r²SCAN+rVV10 gives a surface Ir atom (bonded to 9 Ir, and to Br of the adsorbate; 1.2 Å below the adsorbate-free surface's top heavy atom; one of 2 alike) beside intact adsorbed SiBr4 on Ir(111), with a quarter layer of O in fcc hollows (2×2) (coverage 0.98 per nm²) (remark: at best metastable, as a reacted form is lower) a min. Ir-Ir bond distance of 2.69 Å, a max. Ir-Ir bond distance of 2.74 Å and a substrate–adsorbate bond distance d(Ir–Br) of 2.51 Å.